Computed values

Si in C2/m, (010) face, 7.7 Å film, hydrogen-capped | PET-MAD-S 1.6 (machine-learned potential) | E_surf with the bulk solid and H2 molecules as reference states: 0.207 J/m²